Calculated properties

SCAN+rVV10 predicts that orthorhombic Ca2PdO4 (space group #65) has a volume of 14 Å3/atom.

HISS gives MnPd5 (space group P-62m) (+2.25% shear strain between [1-100] and [11-20]) (remark: not the ground state) a computed band gap of 0.0 eV.

LDA predicts that AuZnAl4 (space group I41/amd) has an electronic DOS in a window of about ±0.4 eV centered on the Fermi energy of 0.234 states/eV per atom.

PBEsol predicts that monoclinic Ta3VC2 (space group #6) (same cell size and shape as Ta3NbC2) has an electrical resistivity at 300 K of 26 uOhm cm.

PBEsol gives orthorhombic ordered GaP0.25Sb0.75 (space group #65) a bulk elastic modulus of 69 GPa.

r2SCAN gives orthorhombic VMnIrNi (space group #47) (+1% [100] uniaxial strain) (remark: doubtful) a computed band gap of 0.0 eV.

PET-OMat-S (machine-learned potential) gives AgHg2InSe3S (space group Cm) an isotropic shear modulus μ (Hill approximation) of 13.41 GPa, an aggregate Young's modulus Y (VRH) of 36.24 GPa, a maximum zone-centre phonon frequency ω_max of the modelled cell of 253.7 1/cm, a mixing enthalpy with respect to Cm AgHg2InS4 and Cm AgHg2InSe4 of 8.142 meV per atom, a Poisson's ratio νH in the Hill approximation of 0.352 and an aggregate compressional wave velocity VP of 3.026 km s⁻¹.

PBEsol predicts that orthorhombic LaInZnSn (space group #47) (remark: without LO-TO splitting) has a maximum zone-center phonon frequency (no LO-TO splitting) of 162 1/cm.

GAM predicts that tetragonal Rb5AgO2Te (space group #123) has a me* of 0.45 m0.

PET-OMAD-S (machine-learned potential) gives hexagonal Zr2Zn2GaSn (space group #187) an isotropic shear modulus μ (Hill approximation) of 60.12 GPa, an aggregate Young's modulus Y (VRH) of 152.0 GPa, a single-crystal elastic constant C11 of 188.4 GPa, a single-crystal elastic constant C12 of 79.13 GPa, a single-crystal elastic constant C13 of 73.76 GPa and a single-crystal elastic constant C33 of 145.8 GPa.

HSE12 predicts that rhombohedral PdPt2Te3Se3 (space group #146) has a computed band gap of 0.0 eV.

LDA gives monoclinic gallium diiodide (space group #12) a ΔEf of -0.8 eV/atom.